Calculations on anti-Ruddlesden–Popper Ca$_{4}$As$_{2}$O (I4/mmm) with PBEsol yield a calculated VBM–CBM gap of 1.1 eV. With r2SCAN, we obtain for the (11$\bar{2}$0) surface plane of BaRhTeO$_{6}$ (P312) (7.8 Å thick layer) a DOS within ~0.2 eV of E$_{F}$ of 0.205 states/eV per atom, a spin polarization P close to the Fermi level of -99.91 % and a maximum site-projected spin moment of 0.608 μ_B. Calculations on the (100) surface plane of Rb$_{2}$KTcO$_{4}$ (I$\bar{4}$) (15.8 Å thick layer) with SCAN+rVV10 yield a calculated VBM–CBM gap of 0.5 eV. With r²SCAN+D3(BJ)-ATM+SOC, we obtain for a neutral V_Mo center (site 1 of 2) in WTiMo2S8 (Pmm2) (cell size N_atoms = 24) a DOS within ~0.4 eV of E$_{F}$ of 0.553 states/eV per atom. Calculations on Ca substituting for Zr in Ruddlesden-Popper Ba2ZrO4 (I4/mmm) (1 in 5) with TM yield a net spin magnetisation per cell of 2 μ_B and a maximum site-projected spin moment of 0.295 μ_B. With HSE06, we obtain for the (001) surface plane of AuAl (P4/nmm) (10.5 Å thick layer) (remark: doubtful: it includes the strain energy of another functional's geometry) a γ$_{surf}$ of 0.9 J m-2. With PBEsol, we obtain for neutral H at an interstitial site in MnRh$_{5}$Se$_{8}$ (I$\bar{4}$m2) (pure-element reservoirs, 28-atom supercell) a defect formation enthalpy ΔH$_{f}$ of -0.4 eV. With PBEsol, we obtain for bismuth scandium oxide (R3c) a volumetric mass density of 7.420 g/cm³, an average nearest-neighbor distance of 2.106 Å, a length of lattice vector a of 5.718 Å, a c of 14.32 Å and an average distance from Sc to its 6 nearest neighbors of 2.117 Å. Calculations on CaIr$_{2}$Zn$_{4}$ (I4/mmm) with HSE06 yield a calculated VBM–CBM gap of 0.0 eV. With HSE06, we obtain for a substitutional S impurity at the Se site (next to 4 Mo) in NaMo$_{6}$Se$_{8}$ (R$\bar{3}$) (1 in every 16 substituted) (remark: doubtful: it includes the strain energy of another functional's geometry) an energy of substitution of -0.3 eV. Calculations on Ti$_{2}$MoMn$_{3}$ (P4/mmm) with WC yield a DOS within ~0.2 eV of E$_{F}$ of 0.786 states/eV per atom and a maximum site-projected spin moment of 0.074 μ_B. Calculations on a neutral Nb-on-Mo antisite in NbMoO4 (I-4m2) (30-atom cell, from the pure elements) with HSE06 (remark: doubtful: it includes the strain energy of another functional's geometry) yield a defect formation enthalpy ΔH$_{f}$ of -3.6 eV. With MS2, we obtain for Zr$_{2}$TaGe$_{2}$ (P4/mbm) a DOS within ~0.4 eV of E$_{F}$ of 0.485 states/eV per atom. With PET-MAD-S 1.6+D3(BJ) (machine-learned potential), we obtain for a neutral Pd vacancy (site 3 of 5) in PtPd$_{12}$Sn$_{3}$ (P4/mmm) (pure-element reservoirs, 32-atom supercell) a defect formation enthalpy ΔH$_{f}$ of 1.3 eV. Calculations on a substitutional Pd impurity at the Ni site (site 3 of 5) in Fe$_{4}$Co$_{3}$Ni$_{9}$ (P$\bar{4}$m2) (x_Pd = 11.1%) with HSE06 yield a DOS within ~0.4 eV of E$_{F}$ of 0.223 states/eV per atom, a spin polarization P close to the Fermi level of -22.29 %, a net spin magnetisation per cell of 25.93 μ_B and a maximum site-projected spin moment of 3.572 μ_B. Calculations on the (100) surface plane of PtNi$_{4}$Cu$_{4}$ (I4/mmm) (7.6 Å thick layer) with PBEsol yield a γ$_{surf}$ of 2.4 J m-2. With r²SCAN+D3(BJ)+SOC, we obtain for MgLaZnIn (F$\bar{4}$3m) a mean atomic volume of 24 Å³ per atom. Calculations on a substitutional Cl impurity at the O site (next to 2 Bi and 1 In) in InBiO$_{4}$ (Cmmm) (1 in every 16 substituted) with HSE06 yield an energy of substitution of 1.3 eV. Calculations on the (11-20) surface of Sc2Au4ZnGa (R-3m) (4.6 Å film) with PBEsol yield a work function φ of 4.2 eV. Calculations on the (010) surface plane of Mg$_{2}$CdZnSe$_{4}$ (Cm) (10.4 Å thick layer) with HSE06 yield a conduction band minimum below the vacuum level of 3.5 eV. Calculations on Sr$_{2}$MgCu$_{3}$As$_{4}$ (P$\bar{4}$m2) with r²SCAN+rVV10 yield a DOS within ~0.4 eV of E$_{F}$ of 0.147 states/eV per atom. Calculations on As substituting for N (next to 1 Ge and 3 Si) in ZrGe2Si3N8 (Imm2) (1 in 16) with r²SCAN+rVV10 (remark: doubtful: it includes the strain energy of another functional's geometry) yield an energy of substitution of 4.0 eV. Calculations on the (10$\bar{1}$0) surface plane of Sc$_{4}$IrCu$_{2}$Zn (R$\bar{3}$m) (5.3 Å thick layer) with r²SCAN+D3(BJ)-ATM yield a work function φ of 3.4 eV. Calculations on the (100) surface of YNbSi (I4/mmm) (3.9 Å film) with PBEsol yield a DOS within ~0.2 eV of E$_{F}$ of 1.334 states/eV per atom. With HSE06, we obtain for BaTeI (Immm) a mean atomic volume of 45 Å³ per atom. Calculations on a neutral In-on-Te antisite (site 2 of 3) in Ba2InTe4 (P21/m) (28-atom cell, from the pure elements) with SevenNet-l3i5 (machine-learned potential) yield a defect formation enthalpy ΔH$_{f}$ of 1.1 eV. Calculations on GeSi11 (P31m) with LDA yield a calculated largest eigenvalue gap in the neighborhood of the Fermi level of 0.312 eV and a calculated energy gap between occupied and unoccupied states of 0.312 eV. With LDA, we obtain for a neutral N interstitial in PdAu3Al (C2/m) (30-atom cell) a DOS within ~0.4 eV of E$_{F}$ of 0.293 states/eV per atom. With r2SCAN, we obtain for the (101) surface plane of IrNiSn$_{4}$ (P4/mmm) (14.5 Å thick layer) a work function φ of 4.4 eV. With r2SCAN, we obtain for neutral Li at an interstitial site in Zn$_{5}$Se$_{4}$Te (Imm2) (30-atom supercell) a displacement d$_{max}$ of the most displaced host atom of 0.217 Å. With r2SCAN, we obtain for a neutral Zr vacancy (site 1 of 2) in MgZr$_{3}$Pd$_{12}$ (P4/mmm) (pure-element reservoirs, 32-atom supercell) a defect formation enthalpy ΔH$_{f}$ of 4.8 eV. With LDA, we obtain for Al substituting for Ga (site 4 of 5) in In3Ga5Se6S2 (Pm) (1 in 10) a calculated largest eigenvalue gap in the neighborhood of the Fermi level of 0.539 eV and a calculated energy gap between occupied and unoccupied states of 0.539 eV.